We ran CCSD(T)-corrected RPA+rSE//r2SCAN+rVV10 on pyridine adsorbed on α-cristobalite SiO2(101) with 4.9 single silanols per nm² (adsorbed without dissociation, 0.61/nm²) (remark: this method missed its lab check) and found that its electronic adsorption energy ΔE_ads, exothermic negative is -0.78 eV.